Calculated properties

Formula, Space group, Method, Volume [Å3/atom]
γ-MoC, P-6m2, DFT (PBEsol), 10